Simulation summary

Calculations on Hf$_4$GaN$_2$(20$\bar{2}$3) [P6$_3$/mmc] with r2SCAN meta-GGA yield a surface formation energy of 2.1 J/m².
With r²SCAN+rVV10, we obtain for the ($\bar{1}$11) face of Ba(C$_6$H$_4$O$_2$N)(NO$_3$) [P$\bar{1}$] a surface formation energy of 0.3 J/m².
With r2SCAN meta-GGA, we obtain for the (211) surface of LiCaSb [F-43m] a surface formation energy of 0.7 J/m².
With r2SCAN meta-GGA, we obtain for Ti$_3$MoRh(110) [I4mm] a surface formation energy of 2.2 J/m².
Calculations on Zr$_2$Ni$_3$Ga$_5$(132) [Cmc2$_1$] (spin-restricted) with r2SCAN meta-GGA yield a surface formation energy of 1.6 J/m².
Calculations on the (100) surface of Fe7Co [Im-3m] with r2SCAN meta-GGA yield a surface formation energy of 2.5 J/m².
Calculations on the (100) surface of Nd2PdAu2 [C2/m] with r2SCAN meta-GGA yield a surface formation energy of 1.1 J/m².
Calculations on NbNiAl(103) [Imma] with r2SCAN meta-GGA yield a surface formation energy of 2.5 J/m².
Calculations on Hf$_2$Co(110) [I4/mcm] with r2SCAN meta-GGA yield a surface formation energy of 2.1 J/m².
With r2SCAN meta-GGA, we obtain for Mo$_4$N$_3$(10$\bar{1}$0) [P6$_3$/mmc] a surface formation energy of 2.4 J/m².
Calculations on the (31-1) surface of Hg2InBi5 [Cm] with r²SCAN+rVV10 (remark: perhaps lowered by a distortion) yield a surface formation energy of 0.4 J/m².
With r2SCAN meta-GGA, we obtain for CaMgNi$_4$(211) [F$\bar{4}$3m] a surface formation energy of 1.6 J/m².
With r2SCAN meta-GGA, we obtain for HfWSi(210) [Pnma] a surface formation energy of 2.4 J/m².
Calculations on Y$_2$PtZn(100) [P2$_1$/m] with r2SCAN meta-GGA yield a surface formation energy of 1.0 J/m².
With r²SCAN+rVV10, we obtain for the (01-15) surface of CdAlSbTe [R3m] (remark: may be polar) a surface formation energy of 0.7 J/m².
Calculations on MgHgCd$_2$Se$_4$(102) [I$\bar{4}$2m] with r²SCAN+rVV10 yield a surface formation energy of 0.5 J/m².
With r2SCAN meta-GGA, we obtain for Sm$_2$Pt$_3$Ge$_5$(010) [Ibam] a surface formation energy of 1.1 J/m².
With r²SCAN+rVV10, we obtain for NiAgBi$_2$(01$\bar{1}$1) [P$\bar{3}$m1] (spin-restricted) a surface formation energy of 0.8 J/m².
With r2SCAN meta-GGA, we obtain for Sc$_3$OsC$_4$(101) [Immm] a surface formation energy of 2.1 J/m².
Calculations on PrMnCoSi$_2$(001) [I$\bar{4}$m2] with r2SCAN meta-GGA yield a surface formation energy of 1.6 J/m².
With r2SCAN meta-GGA, we obtain for LiSr$_2$GaAs$_2$F$_2$(112) [P$\bar{4}$m2] a surface formation energy of 0.7 J/m².
With DFT (PBEsol), we obtain for SrLaAu$_3$(010) [Cmcm] a surface formation energy of 0.8 J/m².
Calculations on TiSn$_2$O$_6$(110) [P4$_2$/mnm] with r2SCAN meta-GGA yield a surface formation energy of 1.0 J/m².
Calculations on Ca$_2$ZrO$_4$(110) [Pbam] with r2SCAN meta-GGA yield a surface formation energy of 1.3 J/m².
With r2SCAN meta-GGA, we obtain for Ti$_2$NbSi(100) [P4$_2$/n] a surface formation energy of 2.4 J/m².
With r2SCAN meta-GGA, we obtain for CaTi$_2$N$_3$(010) [Immm] a surface formation energy of 1.3 J/m².
With r2SCAN meta-GGA, we obtain for LiCaMgSiN$_3$(111) [C2/m] a surface formation energy of 1.4 J/m².
With r2SCAN meta-GGA, we obtain for half-Heusler PrPtBi(331) a surface formation energy of 1.2 J/m².
Calculations on α-Rh$_2$As(210) with r2SCAN meta-GGA yield a surface formation energy of 1.8 J/m².
Calculations on Lu$_6$Ni$_2$Sn(100) [Immm] (spin-restricted) with r2SCAN meta-GGA yield a surface formation energy of 1.3 J/m².
Calculations on CsCu$_4$S$_3$(102) [P4/mmm] with r2SCAN meta-GGA yield a surface formation energy of 0.2 J/m².
Calculations on B2 titanium monoaluminide(100) [Pm$\bar{3}$m] with r2SCAN meta-GGA yield a surface formation energy of 1.9 J/m².